Calculated properties

We ran r2SCAN meta-GGA on a (100)-oriented MoCr<sub>3</sub>Rh<sub>4</sub> surface [I4/mmm, tetragonal] (5.6 Å slab) (remark: not the ground state; doubtful) and found that its workfunction is 4.60 eV.
We ran DFT (PBEsol) on a (11-20)-oriented TaSi<sub>2</sub>C<sub>3</sub> surface [P3m1, trigonal] (8.5 Å slab) and found that its workfunction is 4.40 eV.